DFT results

crystal, system, functional, remark, initial-state O 1s binding-energy shift (relative to its element's mean in the defect-free film) [eV], initial-state O 1s binding-energy shift (relative to the same atom without the defect) [eV]
reduced-density amorphous InGaZnO4 (ρ = 5.53 g cm⁻³), "O atom (neighbours Ga at 1.83 Å (which has 4 O), Zn at 1.91 Å (4 O), In at 2.13 Å (5 O); 3.3 Å from the defect) at an O vacancy holding one H (charge -1; as H on metal; the missing O was bonded to 1 Ga and 2 Zn; nearest metals Ga at 1.6 Å, Zn at 2.4 Å, Zn at 2.8 Å, Zn at 3.3 Å and Ga at 3.3 Å)", r²SCAN, "not checked against measurements; a learned potential made the glass; metals trap two of the electrons, and in HSE06 such forms are almost never as stable as charge +1; without the cell's charged background, about 0.2 eV higher per unit of positive charge; with the core hole its sign may differ", -0.71, -1.22